LaYSnSe (space group No. 160); DFT-PBEsol; C13: 53.11 GPa; C33: 89.80 GPa; C44: 54.99 GPa; direction-averaged Drude plasma frequency: 2.384 eV; Drude ħω_p (ab-plane component): 2.584 eV; Drude ħω_p (c-axis component): 1.923 eV
ordered GaAs0.5Sb0.5 (space group No. 166); DFT-r2SCAN; C13: 51.80 GPa; C33: 104.3 GPa; C44: 32.42 GPa; polycrystalline Poisson's ratio ν (Hill average): 0.320; aggregate compressional wave velocity VP: 4.062 km/s; S-wave velocity of the polycrystalline material: 2.088 km/s
ordered LaIn0.5Ga0.5 (space group No. 123); DFT-PBEsol; C13: 50.31 GPa; C33: 67.60 GPa; C44: 39.54 GPa; polycrystalline Poisson's ratio ν (Hill average): 0.314; aggregate compressional wave velocity VP: 3.542 km/s; S-wave velocity of the polycrystalline material: 1.844 km/s
Ir2CuAl (space group No. 123); DFT-PBEsol; C13: 211.4 GPa; C33: 352.2 GPa; C44: 158.3 GPa; direction-averaged Drude plasma frequency: 5.040 eV; Drude ħω_p (ab-plane component): 5.042 eV; Drude ħω_p (c-axis component): 5.035 eV